We ran DFT-HSE06 on a complex of a missing B atom and substitutional O on the N site (V_B–O_N) in cubic BN (F-43m) (charge +1, spin 3/2, about C3v symmetry, nucleus: B with 4 N at 1.56 Å, 3.82 Å from the atom with the most spin, mean of 6 alike) (remark: a state with opposed spins is lower; not HSE06's ground state; in a test radical the isotropic part was over 25% off the all-electron value) and found that its smallest-magnitude ¹¹B A-tensor principal component is 0.35 MHz, its principal ¹¹B hyperfine coupling constant with the second-largest absolute value is 0.41 MHz, its ¹¹B principal hyperfine component A_zz (largest in magnitude) is 1.54 MHz and its core contribution to A_iso(¹¹B) is -0.18 MHz. We ran DFT-HSE06 on a complex of substitutional vanadium on the Si site and substitutional B on the Si site in 4H-SiC (4H polytype, charge -1, spin 1/2, on the hexagonal site of Si and the quasi-cubic site of Si, about C1 symmetry, nucleus: B with 4 C at 1.73 to 1.79 Å, part of the defect, 3.0 Å from the atom with the most spin) (remark: in a test radical the isotropic part was over 25% off the all-electron value) and found that its smallest-magnitude ¹¹B A-tensor principal component is 17.3 MHz, its principal ¹¹B hyperfine coupling constant with the second-largest absolute value is 17.7 MHz, its ¹¹B principal hyperfine component A_zz (largest in magnitude) is 22.6 MHz and its core contribution to A_iso(¹¹B) is -0.97 MHz.